Task: estimate the rev-vdW-DF2 result for the band of the O-H stretch of OH bonded to Ge (one mode per cell) at the reacting site before the step Ge-O-H* + HfCl4 → Ge-O-HfCl3* + HCl (earlier: GeCl4 binds at O-H and loses Cl as HCl, then H2O replaces the grafted group's Cl with OH, releasing HCl (three times)) on α-cristobalite SiO$_2$(101) surface with 4.9 single silanol groups per nm² (in-plane cell area of 1.6 nm²).
Answer: mean bond distance of the stretching bonds 0.974 Å